First-principles data

With DFT (PBEsol), we obtain for V_{Zn}[0] in Zn4Sr3Sb4 in No. 12 (33-atom supercell) an avg. 1NN radial relaxation around the defect (+ outward, − inward) of 0.022 angstrom and a maximum host-atom displacement Δr_max of 0.485 angstrom.

Calculations on V_{Tl}[0] in thallium hexafluorosilicate in No. 225 (36-atom supercell) with DFT (PBEsol) yield an avg. 1NN radial relaxation around the defect (+ outward, − inward) of 0.262 angstrom and a maximum host-atom displacement Δr_max of 0.310 angstrom.

With DFT (PBE), we obtain for Mg_{In}[0] (next to 10 In and 2 Mg) in In5Mg in No. 189 (36-atom supercell) an avg. 1NN radial relaxation around the defect (+ outward, − inward) of -0.028 angstrom and a maximum host-atom displacement Δr_max of 0.209 angstrom.

Calculations on V_{Se}[0] (site 5 of 6) in Pt3SnS2Se6 in No. 156 (36-atom supercell) with r²SCAN+D3(BJ) yield an avg. 1NN radial relaxation around the defect (+ outward, − inward) of -0.013 angstrom and a maximum host-atom displacement Δr_max of 0.094 angstrom.

With DFT (PBE), we obtain for Sb_{Ga}[0] (site 1 of 3) in ordered Ga0.6Al0.4As0.8Sb0.2 in No. 8 (30-atom supercell) an avg. 1NN radial relaxation around the defect (+ outward, − inward) of 0.259 angstrom and a maximum host-atom displacement Δr_max of 0.297 angstrom.

With DFT (r2SCAN), we obtain for S_{Mg}[0] (site 7 of 8) in magnesium sulfide in No. 156 (64-atom supercell) an avg. 1NN radial relaxation around the defect (+ outward, − inward) of 0.096 angstrom and a maximum host-atom displacement Δr_max of 0.124 angstrom.

Calculations on V_{Se}[0] (site 3 of 3) in ordered W0.5Mo0.5S0.5Se1.5 in No. 156 (24-atom supercell) with PBE+D3(BJ) yield an avg. 1NN radial relaxation around the defect (+ outward, − inward) of -0.065 angstrom and a maximum host-atom displacement Δr_max of 0.079 angstrom.

With DFT-LDA, we obtain for a neutral Na vacancy in tetragonal NaTaO3 in P4/mbm (30-atom cell) an avg. 1NN radial relaxation around the defect (+ outward, − inward) of 0.080 angstrom and a maximum host-atom displacement Δr_max of 0.126 angstrom.

With DFT (r2SCAN), we obtain for v_{Mo}[0] (13-fold site) in ordered VMo4Ge1.5Si1.5 in No. 5 (32-atom supercell) an avg. 1NN radial relaxation around the defect (+ outward, − inward) of -0.029 angstrom and a maximum host-atom displacement Δr_max of 0.245 angstrom.

With DFT (PBEsol), we obtain for V_{Pb}[0] in PbCaF4 in No. 166 (biaxially strained by -1% in the (0001) plane ({111} in cubic notation), cell of 24 atoms) an avg. 1NN radial relaxation around the defect (+ outward, − inward) of 0.214 angstrom and a maximum host-atom displacement Δr_max of 0.341 angstrom.

With DFT (PBE), we obtain for V_{Ge}[0] in wurtzite Si0.5Ge0.5 in No. 186 (48-atom supercell) an avg. 1NN radial relaxation around the defect (+ outward, − inward) of -0.411 angstrom and a maximum host-atom displacement Δr_max of 0.432 angstrom.

With DFT (PBE), we obtain for V_{Cu}[0] in copper thiochromite in No. 141 (28-atom supercell) an avg. 1NN radial relaxation around the defect (+ outward, − inward) of -0.048 angstrom and a maximum host-atom displacement Δr_max of 0.098 angstrom.

With DFT (PBEsol), we obtain for V_{Si}[0] (next to 1 Si and 3 Sn) in Si3Ge2Sn in No. 156 (24-atom supercell) an avg. 1NN radial relaxation around the defect (+ outward, − inward) of -0.385 angstrom and a maximum host-atom displacement Δr_max of 0.561 angstrom.

Calculations on V_{In}[0] (site 1 of 2) in ordered In0.5Ga0.25Al0.25N in No. 82 (biaxial ε∥ = +1.5% on (001), 32 atoms/cell) with DFT (PBEsol) yield an avg. 1NN radial relaxation around the defect (+ outward, − inward) of 0.348 angstrom and a maximum host-atom displacement Δr_max of 0.350 angstrom.

With DFT (PBE), we obtain for a neutral Co vacancy in Co4Al3Fe in Im-3m (32-atom cell) an avg. 1NN radial relaxation around the defect (+ outward, − inward) of -0.069 angstrom and a maximum host-atom displacement Δr_max of 0.072 angstrom.

Calculations on V_{P}[0] (next to 1 Al and 3 In) in ordered In0.4Ga0.4Al0.2P in No. 8 (30-atom supercell) with DFT (PBE) yield an avg. 1NN radial relaxation around the defect (+ outward, − inward) of -0.287 angstrom and a maximum host-atom displacement Δr_max of 0.537 angstrom.

Calculations on a neutral In vacancy (next to 6 In and 6 Zr) in ZrTiInC in P-6m2 (32-atom cell) with DFT (PBEsol) yield an avg. 1NN radial relaxation around the defect (+ outward, − inward) of -0.005 angstrom and a maximum host-atom displacement Δr_max of 0.021 angstrom.

Calculations on a neutral Fe vacancy in NbFeSb in F-43m (24-atom cell) with DFT (PBEsol) yield an avg. 1NN radial relaxation around the defect (+ outward, − inward) of -0.050 angstrom and a maximum host-atom displacement Δr_max of 0.093 angstrom.

With PBE+D3(BJ), we obtain for V_{Se}[0] (site 5 of 7) in ordered NbSe1.75Te0.25 in No. 156 (36-atom supercell) an avg. 1NN radial relaxation around the defect (+ outward, − inward) of 0.281 angstrom and a maximum host-atom displacement Δr_max of 0.660 angstrom.

With DFT (PBE), we obtain for a neutral P vacancy (site 1 of 3) in Ga4Al2P3As3 in Cm (36-atom cell) an avg. 1NN radial relaxation around the defect (+ outward, − inward) of -0.193 angstrom and a maximum host-atom displacement Δr_max of 0.576 angstrom.

With DFT (PBEsol), we obtain for Au_{Cd}[0] in Sn2CdAu in No. 164 (36-atom supercell) an avg. 1NN radial relaxation around the defect (+ outward, − inward) of -0.083 angstrom and a maximum host-atom displacement Δr_max of 0.132 angstrom.

With PBE+D3(BJ), we obtain for V_{Ta}[0] in WTaS4 in No. 187 (24-atom supercell) an avg. 1NN radial relaxation around the defect (+ outward, − inward) of 0.022 angstrom and a maximum host-atom displacement Δr_max of 0.070 angstrom.

With DFT (PBEsol), we obtain for V_{Li}[0] (site 2 of 2) in ordered LiTa0.5Nb0.5O3 in No. 146 (40-atom supercell) an avg. 1NN radial relaxation around the defect (+ outward, − inward) of 0.084 angstrom and a maximum host-atom displacement Δr_max of 0.143 angstrom.

Calculations on V_{In}[0] (site 2 of 3) in ordered In0.75Ga0.25As0.5Sb0.5 in No. 6 (32-atom supercell) with DFT (PBEsol) yield an avg. 1NN radial relaxation around the defect (+ outward, − inward) of -0.535 angstrom and a maximum host-atom displacement Δr_max of 0.672 angstrom.

Calculations on Hf_{Cu}[0] in C11b CuHf2 (27-atom supercell) with DFT (r2SCAN) yield an avg. 1NN radial relaxation around the defect (+ outward, − inward) of 0.025 angstrom and a maximum host-atom displacement Δr_max of 0.077 angstrom.

With DFT (PBEsol), we obtain for V_{Al}[0] (site 4 of 4) in ordered In0.25Ga0.25Al0.5N in No. 8 (32-atom supercell) an avg. 1NN radial relaxation around the defect (+ outward, − inward) of 0.300 angstrom and a maximum host-atom displacement Δr_max of 0.332 angstrom.

With DFT-LDA, we obtain for V_{Ge}[0] (site 2 of 9) in ordered Ge0.9Si0.1 in No. 8 (30-atom supercell) an avg. 1NN radial relaxation around the defect (+ outward, − inward) of -0.460 angstrom and a maximum host-atom displacement Δr_max of 0.481 angstrom.

Calculations on Ge_{C}[0] (site 1 of 2) in Si6GeC5 in No. 157 (36-atom supercell) with DFT (PBE) yield an avg. 1NN radial relaxation around the defect (+ outward, − inward) of 0.295 angstrom and a maximum host-atom displacement Δr_max of 0.328 angstrom.

Calculations on a neutral Ge vacancy (site 3 of 3) in Ge3Si3N8 in Pm (28-atom cell) with DFT (PBEsol) yield an avg. 1NN radial relaxation around the defect (+ outward, − inward) of 0.016 angstrom and a maximum host-atom displacement Δr_max of 0.164 angstrom.

With DFT (PBE), we obtain for V_{Mn}[0] (10-fold site) in BiSnMn6 in No. 187 (24-atom supercell) an avg. 1NN radial relaxation around the defect (+ outward, − inward) of -0.006 angstrom and a maximum host-atom displacement Δr_max of 0.162 angstrom.

With DFT (PBE), we obtain for Si_{Ge}[0] (site 2 of 2) in Ge2SiN4 in No. 9 (28-atom supercell) an avg. 1NN radial relaxation around the defect (+ outward, − inward) of -0.097 angstrom and a maximum host-atom displacement Δr_max of 0.104 angstrom.

With DFT (PBE), we obtain for V_{N}[0] in molybdenum mononitride in No. 194 (32-atom supercell) an avg. 1NN radial relaxation around the defect (+ outward, − inward) of -0.001 angstrom and a maximum host-atom displacement Δr_max of 0.063 angstrom.